Simulation summary

BeAl₂GeO₆ (Pmn2₁); DFT-r2SCAN; density 4.46 g/cm³; cohesive energy 5.96 eV/atom
Mg3MnH7 (P63/mmc); DFT-r2SCAN; volume 9 Å³ per atom
U₂PS (R3̄m); DFT-r2SCAN; energy given off on taking up solid Fe 0.00 eV per atom; mass that the first step takes up as Fe 0.0 %
SrMo6S8 (R-3); DFT-r2SCAN; density 5.25 g/cm³; energy above competing phases -40 meV/atom; cohesive energy 5.00 eV/atom; states at Fermi level 0.37 per eV per atom
HgMoO₄ (mercury(II) molybdate) (C2/c); DFT-HSE06; calculated band gap 3.6 eV
YAgMnBr₆ (Pnn2); r2SCAN+U+rVV10; calculated band gap 3.3 eV
Rb₂SrHfO₄ (P2/c); DD-r2SCANH with spin-orbit coupling; excess of the least direct gap over the band gap by DD-r2SCANH 0.08 eV
ZnMn2S4 (Fd-3m); DFT-r2SCAN; formation energy -0.9 eV per atom